Relaxed structures from a DFT study of an Al vacancy near the interface of SiO2 on the polar faces of Al0.25Ga0.75N

They can include metastable forms and reference structures, such as a clean host or a free molecule. Learned potentials proposed many of the starting structures, and made any amorphous part.

A periodic cell (Al19Ga59H6N75O73Si33, charge +3), relaxed in r2SCAN:
265
Lattice="11.4786 0 0 -0.4415 11.4701 0 0.8757 -0.6175 24.9292" pbc="T T T"
N 8.478 7.166 0.504
N 2.295 8.828 0.478
N 4.612 11.055 0.606
N 9.394 4.151 0.707
N 3.28 5.712 0.746
N 0.151 6.441 0.723
N 5.404 7.925 0.709
N 6.224 4.889 0.771
N 1.868 0.412 0.898
N 10.364 1.126 0.949
N 7.213 1.903 0.888
N 1.021 3.391 0.868
N 10.743 9.552 0.866
N 7.775 10.316 0.87
N 4.116 2.694 0.969
Ga 8.016 5.396 1.249
Ga 10.28 7.702 1.226
Ga 4.082 9.294 1.219
Ga 6.782 0.079 1.337
Ga 3.734 0.846 1.3
Ga 11.144 4.696 1.344
Ga 1.909 7.028 1.273
Ga 7.206 8.505 1.304
Al 1.043 10.059 1.276
Ga 9.006 2.386 1.407
Ga 2.77 3.97 1.436
Al 5.004 6.168 1.386
Al 9.48 10.848 1.437
Al 0.582 1.655 1.465
Ga 5.891 3.165 1.504
N 10.273 7.714 3.227
N 1.094 9.979 3.226
N 6.766 0.085 3.31
N 3.714 0.86 3.304
N 0.619 1.649 3.344
N 11.165 4.688 3.308
N 8.025 5.442 3.26
N 4.991 6.215 3.305
N 1.962 7.011 3.29
N 7.151 8.475 3.278
N 4.097 9.222 3.26
N 9.445 10.789 3.326
N 8.968 2.402 3.372
N 5.888 3.203 3.431
N 2.793 3.994 3.386
Ga 1.939 0.329 3.862
Ga 10.322 1.119 3.92
Ga 7.195 1.874 3.943
Ga 9.387 4.211 3.918
Al 6.308 4.971 3.911
Al 3.246 5.741 3.91
Ga 0.156 6.476 3.874
Ga 8.517 7.212 3.875
Al 5.415 7.979 3.861
Al 2.371 8.755 3.884
Ga 10.775 9.491 3.854
Ga 7.657 10.273 3.883
Ga 4.562 11.027 3.891
Ga 4.102 2.656 3.952
Ga 1.021 3.438 3.96
N 1.929 0.341 5.839
N 6.31 4.967 5.829
N 3.212 5.745 5.838
N 5.409 8.01 5.818
N 10.77 9.498 5.834
N 10.324 1.104 5.88
N 7.173 1.842 5.895
N 4.09 2.657 5.93
N 0.984 3.449 5.918
N 9.437 4.22 5.892
N 0.186 6.444 5.885
N 8.542 7.233 5.851
N 2.398 8.733 5.874
N 7.622 10.31 5.869
N 4.586 11.019 5.891
Al 6.76 0.091 6.428
Ga 8.967 2.393 6.395
Al 1.915 6.959 6.427
Ga 7.206 8.499 6.417
Al 4.149 9.275 6.396
Ga 1.035 10.047 6.427
Ga 9.431 10.772 6.424
Ga 3.682 0.843 6.466
Ga 0.62 1.628 6.471
Ga 5.885 3.181 6.476
Ga 2.758 3.965 6.497
Al 11.174 4.702 6.476
Ga 8.065 5.462 6.491
Ga 4.979 6.206 6.48
Ga 10.315 7.726 6.472
N 6.762 0.104 8.344
N 8.956 2.371 8.32
N 0.665 1.575 8.447
N 11.168 4.686 8.394
N 1.939 6.967 8.394
N 7.173 8.46 8.409
N 4.195 9.258 8.395
N 9.444 10.748 8.398
N 3.647 0.883 8.464
N 5.851 3.22 8.459
N 2.773 3.95 8.476
N 8 5.449 8.473
N 5.009 6.205 8.544
N 10.304 7.751 8.452
N 1.08 10.088 8.466
Ga 2.386 8.766 8.688
Ga 10.305 1.12 8.875
Al 4.094 2.689 8.94
Ga 9.367 4.143 8.934
Al 5.47 7.964 8.879
Ga 7.637 10.266 8.913
Ga 7.206 1.903 8.978
Ga 0.152 6.471 9.044
Ga 4.578 11.104 8.987
Al 1.943 0.351 9.119
Ga 0.993 3.393 9.071
Al 6.303 4.932 9.136
Ga 8.534 7.221 9.074
Ga 10.802 9.516 9.085
Ga 3.215 5.701 9.191
N 10.276 1.128 10.784
N 4.075 2.682 10.78
N 9.284 4.006 10.843
N 7.241 1.849 10.934
N 7.597 10.269 10.858
N 0.148 6.463 10.968
N 5.387 8.007 10.989
N 1.982 0.395 11.076
N 0.872 3.328 11.092
N 8.532 7.218 11.053
N 10.801 9.593 11.082
N 6.333 4.878 11.177
N 3.128 5.659 11.248
N 4.27 8.456 11.198
N 3.181 8.781 11.248
Ga 9.376 10.838 11.236
Ga 3.91 0.854 11.381
Ga 6.678 0.101 11.493
Al 8.979 2.283 11.522
Ga 10.96 4.652 11.482
Al 0.473 1.531 11.551
Ga 5.833 2.99 11.568
Ga 8.222 5.393 11.636
Ga 2.712 3.672 11.73
Ga 7.413 8.582 11.746
Ga 10.349 7.76 11.786
Ga 4.886 5.789 12.038
Al 1.593 6.304 12.096
Ga 0.727 10.454 12.203
O 9.806 5.366 12.92
O 11.563 0.494 13.04
O 5.156 1.954 13.003
O 6.858 -0.203 13.227
O 9.394 2 13.185
H 2.749 3.529 13.247
H 10.462 8.018 13.29
O 1.707 9.538 13.39
O 0.81 5.723 13.511
O 7.483 8.829 13.502
O 5.09 6.073 13.775
Si 10.21 0.886 14.018
Si 10.827 5.491 14.214
Si 7.329 10.316 14.151
O 8.868 10.992 14.165
O 3.304 7.779 14.479
Si 5.354 2.304 14.596
O 6.568 3.425 14.57
Si 2.685 9.284 14.678
O 3.917 10.349 14.693
O 10.704 4.08 14.949
Si 4.134 6.486 15.045
O 3.955 2.887 15.116
O 10.386 6.67 15.201
O 3.032 5.315 15.302
O 10.819 1.482 15.373
O 5.692 1.037 15.513
O 7.963 5.65 15.506
O 6.49 10.221 15.53
O 1.42 3.103 15.715
Si 7.26 4.19 15.845
Si 5.028 10.919 15.764
Si 11.307 2.941 15.928
Si 2.874 3.796 15.878
O 1.921 9.35 16.071
Si 9.074 6.697 16.158
O 5.014 6.755 16.399
O 8.68 8.264 16.363
O 8.312 3.159 16.493
O 10.928 9.669 16.635
O 6.04 4.434 16.878
O 4.484 10.626 17.247
Si 0.904 9.357 17.315
Si 9.45 9.404 17.255
O 10.71 3.097 17.427
O 3.144 3.817 17.436
O 8.535 10.729 17.412
Si 5.642 5.826 17.625
O 9.509 6.143 17.606
Si 9.136 2.988 17.896
O 0.944 7.909 18.056
O 1.343 10.535 18.348
O 7.013 6.313 18.367
O 8.84 1.577 18.59
Si 8.372 0.04 18.728
Si 5.216 -0.407 18.795
O 6.786 -0.066 18.834
Si 3.206 4.631 18.816
O 4.529 5.579 18.757
Si 8.497 5.762 18.822
O 9.783 8.936 18.772
O 8.624 4.144 18.919
O 1.905 5.571 19
O 4.411 0.967 19.11
Si 1.389 7.06 19.377
O 4.365 9.819 19.77
Si 1.584 -0.366 19.868
O 3.339 3.452 19.889
O 2.03 1.179 20.057
Si 3.514 1.865 20.136
O 2.629 7.831 20.057
Si 9.819 9.857 20.123
O 8.524 10.815 20.072
O 8.963 6.433 20.198
O 11.073 10.868 20.246
O 11.605 6.88 20.391
Si 3.24 9.16 20.747
O 2.059 10.26 20.9
Si 10.155 7.124 21.054
O 9.878 8.713 21.252
O 4.294 1.878 21.547
O 5.808 -0.244 22.071
O 3.65 8.719 22.269
Si 5.238 1.149 22.608
O 10.053 6.462 22.557
O 5.344 4.195 23.247
O 6.139 8.632 23.179
O 11.463 4.285 23.301
O 1.574 7.299 23.252
O 6.422 1.934 23.404
O 10.187 1.908 23.41
O 8.769 4.107 23.416
O 2.741 4.672 23.374
O 7.371 6.243 23.417
O 1.549 0.872 23.523
Ga 6.013 10.372 23.512
O 8.199 -0.563 23.601
O 4.645 6.614 23.563
O 8.713 8.32 23.603
Si 2.707 8.375 23.562
O 10.337 10.332 23.645
Ga 7.007 3.712 23.732
Ga 1.188 5.566 23.68
Si 8.928 6.731 23.686
O 1.976 9.838 23.741
O 4.143 0.597 23.763
Si 10.2 3.457 23.81
Ga 11.278 0.582 23.879
Si 4.189 5.07 23.862
Si 6.126 7.23 23.85
Si 8.859 9.848 24.018
Si 2.71 -0.072 24.056
H 8.052 1.264 24.79
H 1.929 2.765 24.771
H 11.568 9.032 24.773
H 5.091 2.126 24.883

A periodic cell (Al19Ga59H6N75O73Si33, charge +4, net moment 1 μB), relaxed in r2SCAN:
265
Lattice="11.4786 0 0 -0.4415 11.4701 0 0.8757 -0.6175 24.9292" pbc="T T T"
N 2.361 8.877 0.445
N 8.575 7.248 0.535
N 4.692 11.127 0.604
N 9.49 4.223 0.73
N 0.244 6.48 0.743
N 5.477 8.003 0.72
N 6.35 5.033 0.834
N 3.382 5.762 0.778
N 1.938 0.452 0.891
N 7.3 1.992 0.863
N 4.216 2.754 0.894
N 1.114 3.437 0.886
N 10.816 9.613 0.885
N 7.853 10.395 0.874
N 10.438 1.177 0.958
Ga 4.147 9.373 1.231
Ga 6.865 0.168 1.348
Ga 3.808 0.915 1.296
Ga 8.158 5.486 1.342
Ga 1.996 7.082 1.29
Ga 10.39 7.763 1.264
Ga 7.292 8.591 1.34
Al 1.119 10.104 1.304
Ga 9.096 2.455 1.434
Ga 11.247 4.745 1.391
Al 0.658 1.705 1.484
Ga 5.981 3.258 1.47
Ga 2.865 4.01 1.459
Al 5.084 6.267 1.454
Al 9.557 10.909 1.474
N 1.187 10.046 3.231
N 6.869 0.174 3.307
N 3.806 0.943 3.283
N 11.271 4.756 3.338
N 8.141 5.521 3.312
N 5.092 6.295 3.341
N 2.064 7.079 3.289
N 10.376 7.784 3.255
N 7.253 8.552 3.296
N 4.193 9.302 3.255
N 0.712 1.715 3.356
N 9.071 2.482 3.387
N 5.99 3.288 3.4
N 2.897 4.06 3.392
N 9.54 10.861 3.354
Ga 2.038 0.398 3.877
Al 6.414 5.044 3.945
Al 3.343 5.812 3.934
Ga 0.263 6.546 3.911
Ga 8.623 7.297 3.929
Al 5.517 8.064 3.888
Al 2.466 8.826 3.894
Ga 10.874 9.564 3.895
Ga 7.751 10.356 3.916
Ga 4.662 11.119 3.893
Ga 10.416 1.194 3.959
Ga 7.297 1.963 3.961
Ga 4.213 2.731 3.963
Ga 1.125 3.502 3.991
Ga 9.503 4.281 3.974
N 2.036 0.413 5.841
N 3.322 5.828 5.849
N 5.523 8.097 5.823
N 2.498 8.813 5.845
N 10.426 1.191 5.914
N 7.295 1.934 5.908
N 4.207 2.742 5.922
N 1.097 3.529 5.941
N 9.564 4.304 5.934
N 6.428 5.043 5.855
N 0.305 6.525 5.904
N 8.65 7.315 5.899
N 10.879 9.577 5.87
N 7.731 10.391 5.891
N 4.702 11.122 5.871
Al 4.243 9.373 6.364
Al 6.877 0.184 6.453
Ga 3.786 0.934 6.477
Ga 0.735 1.703 6.491
Ga 9.08 2.489 6.459
Ga 5.997 3.255 6.508
Ga 2.877 4.045 6.514
Al 11.302 4.792 6.533
Ga 8.185 5.531 6.546
Ga 5.092 6.292 6.491
Al 2.033 7.052 6.453
Ga 10.436 7.796 6.513
Ga 7.311 8.586 6.459
Ga 1.158 10.119 6.456
Ga 9.539 10.856 6.462
N 4.292 9.373 8.276
N 6.897 0.198 8.361
N 3.752 0.977 8.449
N 9.083 2.49 8.388
N 2.078 7.063 8.401
N 9.559 10.84 8.435
N 0.791 1.653 8.455
N 5.969 3.292 8.481
N 2.908 4.033 8.478
N 11.327 4.801 8.455
N 8.135 5.511 8.521
N 10.432 7.81 8.488
N 7.27 8.548 8.473
N 1.205 10.163 8.5
N 5.134 6.309 8.554
Al 5.52 8.1 8.832
Ga 2.539 8.856 8.772
Ga 10.436 1.225 8.901
Ga 4.679 11.167 8.939
Ga 7.33 1.987 9.033
Al 4.211 2.76 8.96
Ga 7.749 10.358 8.962
Al 2.071 0.436 9.129
Ga 1.137 3.466 9.094
Ga 9.545 4.251 9.059
Al 6.414 5.013 9.148
Ga 0.326 6.585 9.139
Ga 8.65 7.29 9.104
Ga 10.914 9.582 9.078
Ga 3.342 5.781 9.195
N 10.421 1.252 10.806
N 4.165 2.804 10.799
N 4.714 8.208 10.826
N 5.179 -0.105 10.861
N 3.56 8.352 10.933
N 7.79 10.335 10.93
N 7.394 1.957 11.018
N 9.581 4.171 10.981
N 2.061 0.451 11.146
N 1.056 3.362 11.076
N 6.423 4.928 11.134
N 0.495 6.7 11.11
N 8.712 7.237 11.06
N 10.883 9.627 11.064
Ga 9.549 10.964 11.232
N 3.248 5.783 11.252
Ga 6.936 0.164 11.611
Ga 3.858 1.082 11.601
Al 0.586 1.602 11.614
Al 9.149 2.423 11.605
Ga 5.915 3.026 11.585
Ga 11.337 4.797 11.602
Ga 2.794 3.887 11.731
Ga 8.267 5.418 11.689
Ga 10.537 7.802 11.835
Ga 7.809 8.66 11.83
Ga 4.989 5.762 12.041
Al 2.12 7.144 12.044
Ga 0.799 10.435 12.104
O 4.992 1.859 13.004
O 1.767 9.026 12.961
O 11.608 0.37 13.071
O 9.441 1.818 13.21
H 2.9 3.701 13.236
H 10.375 8.012 13.35
O 6.938 -0.106 13.358
O 8.671 5.117 13.398
O 11.391 5.196 13.358
O 7.346 8.801 13.513
O 5.09 5.824 13.816
Si 10.223 0.713 14.076
O 3.084 7.369 14.112
Si 10.044 5.13 14.249
Si 7.298 10.277 14.218
O 8.885 10.82 14.255
Si 2.578 8.916 14.463
Si 5.046 2.114 14.636
O 3.825 9.932 14.565
O 6.248 3.218 14.731
Si 4.018 6.194 14.972
O 3.582 2.607 15.105
O 10.072 3.793 15.137
O 2.862 5.106 15.224
O 9.993 6.412 15.242
O 5.297 0.765 15.456
O 10.75 1.274 15.473
O 6.367 10.1 15.536
O 1.043 3.155 15.689
O 1.656 9.01 15.748
Si 4.841 10.643 15.69
Si 2.571 3.627 15.845
O 7.569 5.499 15.796
Si 10.974 2.805 16.016
Si 6.933 3.999 16.002
Si 8.754 6.546 16.265
O 4.758 6.61 16.369
O 8.394 8.135 16.39
O 10.737 9.394 16.522
O 7.952 2.958 16.678
O 5.673 4.257 16.992
Si 0.738 9.073 17.114
O 4.249 10.299 17.143
Si 9.266 9.246 17.207
O 2.865 3.67 17.398
O 8.463 10.647 17.383
O 10.428 2.903 17.541
Si 5.375 5.705 17.662
O 9.245 6.074 17.729
O 0.859 7.654 17.892
Si 8.858 2.847 18.029
O 1.217 10.261 18.119
O 6.727 6.161 18.471
Si 4.594 10.846 18.648
O 6.607 -0.324 18.651
Si 8.188 -0.121 18.692
O 8.568 1.438 18.731
O 4.208 5.51 18.748
O 9.597 8.76 18.718
Si 2.964 4.466 18.784
O 4.273 0.793 18.891
Si 8.238 5.652 18.927
O 8.386 4.035 19.037
O 1.644 5.351 19.044
Si 1.212 6.889 19.296
Si 0.959 10.895 19.613
O 1.833 0.982 19.703
O 4.192 9.684 19.713
O 3.211 3.251 19.806
Si 3.305 1.644 19.888
O 2.452 7.66 19.996
Si 9.634 9.726 20.031
O 8.302 10.625 20.036
O 10.885 10.743 19.991
O 8.736 6.33 20.307
O 11.4 6.818 20.271
Si 3.046 9.012 20.652
O 1.836 10.096 20.721
Si 10.003 7.06 21.019
O 9.739 8.65 21.216
O 3.939 1.475 21.365
O 5.904 -0.289 22.011
O 3.546 8.675 22.179
Si 5.036 0.995 22.387
O 10.077 6.495 22.567
O 6.252 1.959 22.923
O 6.093 8.671 23.175
O 11.583 4.286 23.299
O 1.573 7.296 23.277
O 5.462 4.033 23.416
O 8.919 4.19 23.39
O 2.856 4.649 23.405
O 1.591 0.922 23.535
O 10.229 1.951 23.46
O 7.447 6.263 23.468
O 4.809 6.517 23.51
Si 2.679 8.406 23.54
Ga 6.059 10.416 23.549
O 8.237 -0.512 23.596
O 8.684 8.371 23.63
O 10.379 10.37 23.61
O 4.173 0.51 23.704
Ga 1.295 5.556 23.713
Si 9.036 6.813 23.74
O 1.951 9.863 23.71
Si 10.312 3.5 23.841
Ga 7.197 4.284 23.818
Ga 11.324 0.616 23.895
Si 4.294 5.029 23.921
Si 6.177 7.293 23.884
Si 8.908 9.909 24.024
Si 2.712 -0.066 24.064
H 8.206 1.35 24.766
H 5.146 2.201 24.806
H 2.012 2.815 24.789
H 11.633 9.089 24.793

A periodic cell (Al19Ga59H6N75O73Si33, charge +4, net moment 1 μB), relaxed in r2SCAN:
265
Lattice="11.4786 0 0 -0.4415 11.4701 0 0.8757 -0.6175 24.9292" pbc="T T T"
N 2.386 8.829 0.437
N 8.581 7.197 0.531
N 4.702 11.084 0.583
N 9.503 4.174 0.691
N 3.4 5.718 0.742
N 0.254 6.439 0.702
N 5.49 7.963 0.695
N 7.314 1.943 0.841
N 1.127 3.398 0.843
N 6.359 4.981 0.797
N 1.958 0.425 0.872
N 10.455 1.137 0.917
N 4.228 2.705 0.884
N 10.822 9.564 0.852
N 7.86 10.36 0.872
Ga 10.401 7.717 1.234
Ga 4.167 9.329 1.213
Al 1.127 10.069 1.25
Ga 6.87 0.126 1.331
Ga 3.822 0.867 1.283
Ga 11.259 4.703 1.345
Ga 8.17 5.431 1.305
Ga 2.007 7.033 1.253
Ga 7.302 8.549 1.317
Al 0.67 1.669 1.446
Ga 9.112 2.407 1.396
Ga 5.998 3.209 1.439
Ga 2.878 3.968 1.416
Al 5.101 6.224 1.42
Al 9.576 10.871 1.437
N 2.08 7.03 3.242
N 10.393 7.74 3.219
N 1.204 10.004 3.177
N 6.879 0.128 3.3
N 3.831 0.889 3.276
N 0.727 1.671 3.316
N 2.917 4.012 3.349
N 11.286 4.708 3.293
N 8.16 5.472 3.27
N 5.115 6.254 3.316
N 7.269 8.51 3.278
N 4.22 9.258 3.251
N 9.564 10.823 3.313
N 9.086 2.434 3.352
N 6.012 3.237 3.369
Ga 2.046 0.347 3.834
Al 2.472 8.779 3.844
Ga 10.435 1.151 3.926
Ga 7.318 1.92 3.934
Ga 4.234 2.691 3.92
Ga 1.143 3.455 3.94
Ga 9.519 4.232 3.931
Al 6.441 4.991 3.899
Al 3.354 5.766 3.886
Ga 0.279 6.498 3.866
Ga 8.643 7.248 3.884
Al 5.543 8.02 3.876
Ga 10.897 9.524 3.853
Ga 7.784 10.315 3.87
Ga 4.683 11.067 3.886
N 2.053 0.367 5.792
N 6.466 4.976 5.804
N 3.337 5.775 5.796
N 0.319 6.471 5.85
N 8.668 7.269 5.85
N 5.558 8.051 5.85
N 2.502 8.76 5.766
N 10.907 9.54 5.816
N 7.778 10.358 5.84
N 10.448 1.153 5.879
N 7.32 1.884 5.888
N 4.237 2.702 5.883
N 1.12 3.475 5.883
N 9.575 4.256 5.888
N 4.731 11.063 5.932
Al 4.204 9.285 6.33
Al 6.955 0.134 6.42
Ga 3.775 0.917 6.406
Ga 9.107 2.447 6.434
Ga 5.116 6.2 6.401
Al 2.046 7.017 6.411
Ga 10.459 7.761 6.447
Ga 7.389 8.576 6.419
Ga 1.189 10.064 6.444
Ga 9.581 10.815 6.439
Ga 0.756 1.657 6.454
Ga 6.024 3.206 6.482
Ga 2.888 3.992 6.464
Al 11.319 4.73 6.465
Ga 8.21 5.492 6.511
N 2.084 7.003 8.312
N 4.272 9.268 8.268
N 6.953 0.13 8.378
N 3.801 0.92 8.434
N 0.834 1.611 8.412
N 9.092 2.441 8.365
N 2.941 3.956 8.423
N 11.332 4.702 8.372
N 5.187 6.249 8.447
N 10.437 7.78 8.399
N 1.241 10.138 8.405
N 9.593 10.809 8.395
N 5.995 3.25 8.461
N 8.154 5.487 8.49
Al 5.59 8.028 8.499
N 7.327 8.569 8.455
Ga 4.71 11.086 8.502
Ga 10.472 1.178 8.872
Al 4.246 2.707 8.944
Ga 7.341 1.94 9.012
Ga 9.557 4.215 9.01
Ga 3.39 5.742 9.027
Ga 0.301 6.503 8.971
Ga 2.505 8.788 9.016
Ga 10.965 9.549 9.024
Al 2.099 0.382 9.089
Ga 1.16 3.413 9.063
Al 6.439 4.983 9.125
Ga 8.678 7.279 9.075
Ga 7.849 10.347 9.089
N 10.474 1.274 10.753
N 4.208 2.74 10.784
N 9.567 4.178 10.945
N 0.373 6.511 10.912
N 2.537 8.72 10.885
N 7.403 1.969 10.978
N 3.35 5.751 11.033
N 8.707 7.267 11.015
N 11.067 9.559 10.969
N 2.122 0.415 11.128
N 1.101 3.315 11.073
N 6.406 4.935 11.125
N 8.051 10.41 11.08
Al 2.086 7.059 11.319
N 4.755 9.755 11.336
N 4.547 10.832 11.45
Ga 9.907 10.953 11.417
Al 9.198 2.451 11.486
Al 0.624 1.524 11.611
Ga 5.936 3.033 11.565
Ga 2.83 3.935 11.645
Ga 11.332 4.744 11.56
Ga 8.262 5.458 11.646
Ga 10.606 7.774 11.728
Ga 1.384 9.967 11.71
Ga 3.719 1.23 11.79
Ga 7.936 8.695 11.926
Ga 7.625 0.412 12.023
Ga 4.963 5.778 12.063
O 11.298 0.409 12.992
O 9.014 1.574 13.066
O 5 1.853 13.051
H 3.091 3.878 13.152
H 10.387 7.97 13.239
O 11.354 5.236 13.291
O 6.771 -0.299 13.376
O 8.633 5.26 13.368
O 1.566 9.576 13.46
O 7.343 8.72 13.586
O 5.002 6.059 13.795
Si 10.042 0.695 14.06
Si 10.021 5.224 14.193
Si 7.198 10.171 14.323
O 8.737 10.818 14.38
O 3.179 7.734 14.531
Si 5.061 2.222 14.693
O 6.235 3.366 14.695
Si 2.54 9.233 14.688
O 3.784 10.295 14.686
O 10.02 3.825 14.995
Si 3.994 6.429 15.049
O 3.577 2.708 15.096
O 2.889 5.238 15.215
O 10.017 6.457 15.245
O 10.638 1.389 15.356
O 5.464 0.962 15.588
O 1.032 3.255 15.594
O 6.292 10.101 15.647
Si 2.559 3.764 15.815
O 7.605 5.566 15.829
Si 4.834 10.829 15.805
Si 10.958 2.9 15.91
Si 6.953 4.073 16.007
O 1.778 9.326 16.086
Si 8.795 6.619 16.287
O 4.838 6.639 16.439
O 8.454 8.212 16.43
O 7.97 2.993 16.633
O 10.74 9.579 16.631
O 5.722 4.273 17.04
Si 0.727 9.284 17.289
Si 9.273 9.344 17.282
O 4.255 10.502 17.263
O 10.449 3.002 17.446
O 2.805 3.773 17.381
O 8.377 10.686 17.455
Si 5.405 5.725 17.705
O 9.282 6.155 17.755
Si 8.895 2.9 17.977
O 0.796 7.827 18.008
O 1.122 10.436 18.371
O 6.754 6.187 18.518
O 8.661 1.504 18.722
Si 5.018 -0.464 18.768
O 6.582 -0.109 18.803
Si 8.176 -0.028 18.765
Si 2.928 4.555 18.779
O 4.228 5.525 18.782
O 9.62 8.883 18.802
Si 8.271 5.691 18.934
O 4.188 0.91 19.022
O 8.427 4.076 18.997
O 1.638 5.486 19.028
Si 1.213 7.011 19.344
O 3.095 3.357 19.834
O 4.195 9.81 19.806
Si 1.365 -0.472 19.881
O 1.804 1.078 20.037
Si 3.27 1.777 20.041
O 2.475 7.757 20.038
Si 9.606 9.799 20.149
O 8.285 10.716 20.111
O 8.771 6.331 20.331
O 10.86 10.806 20.3
O 11.43 6.911 20.358
Si 3.068 9.09 20.723
O 1.86 10.159 20.912
Si 10.005 7.095 21.055
O 9.647 8.662 21.285
O 4.067 1.73 21.455
O 5.952 -0.219 22.003
O 3.605 8.7 22.229
Si 5.099 1.06 22.435
O 10.103 6.49 22.59
O 6.313 1.957 23.094
O 6.116 8.64 23.144
O 1.621 7.257 23.248
O 5.47 4.025 23.346
O 11.599 4.24 23.261
O 10.24 1.906 23.419
O 8.935 4.159 23.361
O 2.865 4.611 23.377
O 7.452 6.215 23.449
O 1.605 0.866 23.495
O 4.813 6.497 23.489
Ga 6.063 10.385 23.51
O 8.245 -0.554 23.585
Si 2.715 8.367 23.552
O 10.382 10.315 23.608
O 4.188 0.464 23.676
Ga 1.302 5.522 23.668
Si 9.035 6.762 23.744
O 8.662 8.32 23.67
Si 10.326 3.456 23.801
Ga 7.207 4.211 23.777
O 1.955 9.807 23.761
Ga 11.334 0.567 23.85
Si 4.302 5.003 23.883
Si 6.193 7.26 23.853
Si 2.729 -0.107 24.043
Si 8.909 9.864 24.02
H 8.211 1.294 24.744
H 2.026 2.777 24.746
H 5.175 2.138 24.797
H 11.635 9.038 24.761
